Simulation summary

Calculations on an Au atom occupying a Ga lattice site in wurtzite gallium mononitride (P6₃mc) (charge 0, spin 1, about Cs symmetry, nucleus: Ga with 4 N at 1.94 to 1.95 Å, 3.23 Å from the atom with the most spin) with DD-PBE0 on HSE06 geometries (remark: the ground state is unsure; the isotropic part lacks core polarization) yield a gallium-69 contact hyperfine constant of -23.0 MHz and an anisotropic part (A∥ − a_iso)/2 of the ⁶⁹Ga hyperfine interaction of 1.11 MHz. Calculations on Be on Ga's site next to In on Ga's site in β-Ga2O3 (C2/m) (charge 0, spin 1/2, on the Ga site with 4 O at a mean 1.84 Å and the Ga site with 6 O at a mean 2.00 Å, about C1 symmetry, nucleus: Ga with 4 O at 1.83 to 1.87 Å, 3.15 Å from the atom with the most spin) with PBEsol on HSE06 geometries (remark: the isotropic part lacks core polarization) yield a gallium-69 contact hyperfine constant of -17.9 MHz and an anisotropic part (A∥ − a_iso)/2 of the ⁶⁹Ga hyperfine interaction of 0.43 MHz.